Simulation summary

Crystal & Symmetry & Functional & Result \\
\hline
Er2Ru3Si5 & Ibam, #72 & r²SCAN & 5d-projected electron count per Er site in the occupied bands 2.2; centroid of the occupied Er 5d PDOS (EF = 0) -3.07 eV; 4d-projected electron count per Ru site in the occupied bands 7.5; centroid of the occupied Ru 4d PDOS (EF = 0) -2.89 eV; 3p-projected electron count per Si site in the occupied bands 2.7; centroid of the occupied Si 3p PDOS (EF = 0) -4.03 eV \\
indium trinitrate (In(NO3)3) & Cc, #9 & r²SCAN & bulk modulus B0 12 GPa \\
Sr3Rh3Zn & Cmcm, #63 & r²SCAN & 4d-projected electron count per Rh site in the occupied bands 8.8; centroid of the occupied Rh 4d PDOS (EF = 0) -1.77 eV; 3d-projected electron count per Zn site in the occupied bands 10; centroid of the occupied Zn 3d PDOS (EF = 0) -6.94 eV \\
Cs3CrF7 & Pbam, #55 & r2SCAN+U & bulk modulus B0 26 GPa \\
PON3H6 & P2_1/c, #14 & r2SCAN+rVV10 & mean Bader basin volume V_Bader of P 3.4 Å³; mean Bader basin volume V_Bader of O 17.5 Å³; mean Bader basin volume V_Bader of N 18.0 Å³; mean Bader basin volume V_Bader of H 3.1 Å³ \\
GaPaV2O8 & Cmmm, #65 & r²SCAN & E_f -2.77 eV per atom \\
CaZn5 & P6/mmm & r²SCAN & reflectance at a wavelength of 450 nm 62 %; reflectance at a wavelength of 550 nm 65 %; reflectance at a wavelength of 633 nm 59 %; reflectance at a wavelength of 650 nm 58 % \\
CaPt5Sb2 & Immm, #71 & r²SCAN & L* 79; CIELAB a* (+ red, − green) -2; CIE 1976 b* coordinate 9; CIELAB chroma 9 \\
CsTlOsCl6 & C2, #5 & r2SCAN+rVV10 & energy separation to the next valence band of the same spin 0.41 eV \\
ordered Ti2Ga0.5Al2.5 & P4/m, #83 & r²SCAN & Ga NQCC (absolute value) 35.0 MHz; highest pure quadrupole resonance frequency of gallium 17.5 MHz \\
C12H8Cl2O9Pb2S2 & P-1, #2 & r2SCAN + SOC & spin-orbit-induced spin splitting in the valence band 0.00 meV; spin-splitting parameter α of the valence band 0.00 eV Å; spin splitting of the conduction band 0.00 meV; spin-splitting parameter α of the conduction band 0.00 eV Å \\
MnPuF6 & Fm-3m, #225 & r2SCAN+U & electron effective mass m* 4.80 m₀ \\
VRu4Ga3 & I4/mmm, #139 & r²SCAN & shortest Ru–Ga bond length 2.59 angstrom; shortest V–Ru bond length 2.59 angstrom \\
Zr2ON2 & P1, #1 & r²SCAN & mh* at 18° from [1−1−1] 1.4 m₀; hole effective mass at 19° from the c* axis 2.2 m₀; mh* at 2° from [110] 7.2 m₀ \\
HfTa2Ga4 & I4/mmm & r²SCAN & L* 75; CIELAB a* (+ red, − green) 6; CIE 1976 b* coordinate 0.00; CIELAB chroma 6 \\
HfZrRh4Zn2 & P4/mmm, #123 & r²SCAN & DOS(EF) 0.17 per eV per atom \\